{"formula": "Ti(CH3NCH2)(N(CH3)2)Cl2 fragment on the Al3Ti(110) surface terminated by Al", "xc": "r2SCAN+rVV10//rev-vdW-DF2", "remark": "the same calculation in rev-vdW-DF2 missed its lab check", "formation energy (against Ti(s), CH4(g), NH3(g), HCl(g) and H2(g)) [eV]": -1.28}
{"formula": "SiH adsorbed on Mo(110) precovered with 14.3 Si per nm²", "case": "1.12 nm² cell", "xc": "r2SCAN+rVV10//rev-vdW-DF2", "remark": "the same calculation in rev-vdW-DF2 missed its lab check on clean surfaces; the surface itself rearranges", "formation energy (against SiH4(g) and H2(g)) [eV]": -0.40, "change in adsorption energy from the clean surface (positive if weaker) [eV]": 1.23}
{"formula": "F interstitial in 4:1:1 (In:Ga:Zn) amorphous In-Ga-Zn oxide", "case": "fluoride site in the -1 state, F bound to 2 In (2.19, 2.25 Å), EF at the CB edge, ref. ½F2", "xc": "HSE06 (relaxed in HSE06)", "remark": "a learned potential made the glass; not checked against measurements; one site in one model; includes a lasting rearrangement of the glass", "formation energy (charge -1) [eV]": -2.79}
{"formula": "Al(Me-amd)(CH3) adsorbed on Ru(0001)", "case": "Me-amd: N,N'-dimethylacetamidinate", "xc": "rev-vdW-DF2", "remark": "this method missed its lab check", "formation energy (against Al(s), CH4(g), NH3(g) and H2(g)) [eV]": 1.39}
{"formula": "near-interface N vacancy in Si4O5N2/Si(001)", "case": "0.6 Å into the Si from interface 1, at a site bonded to 3 Si, Fermi level at the VBM of Si, against N2 molecules", "xc": "DFT (r2SCAN)", "remark": "one site in one model; not checked against measurements", "formation energy (charge +1) [eV]": 3.08, "formation energy (charge -1) [eV]": 3.16}
{"formula": "Al(CH3CH(CH2)CH3)Cl* on Al/Co-terminated CoAl(110)", "xc": "optB88-vdW//rev-vdW-DF2", "remark": "the same calculation in rev-vdW-DF2 missed its lab check", "formation energy (against Al(s), CH4(g), HCl(g) and H2(g)) [eV]": -0.64}
{"formula": "one F atom replacing one O atom in amorphous In-Ga-Zn oxide (In:Ga:Zn atomic ratio 2:1:3)", "case": "site: O, original coordination: 2 Zn (1.98, 2.02 Å) + 2 In (2.07, 2.23 Å), Fermi level: CBM, reference states: ½F2 and ½O2", "xc": "DD-PBE0", "remark": "a learned potential made the glass; not checked against measurements; one site in one model; includes a lasting rearrangement of the glass", "formation energy (charge -1) [eV]": 1.56}
{"formula": "O2 molecule at an interstitial site in amorphous InGaZnO with an In:Ga:Zn ratio of 2:1:1", "case": "at a site beside a void where it rests at charge 0 as a triplet O2 molecule, with O bonded to In at 2.61 Å, and O bonded to Zn at 2.30 Å, Fermi level at the conduction band minimum, against O2 gas", "xc": "DD-PBE0", "remark": "a learned potential made the glass; not checked against measurements, and a related check on crystals missed; without dispersion; one site in one model", "formation energy (charge 0) [eV]": 1.62}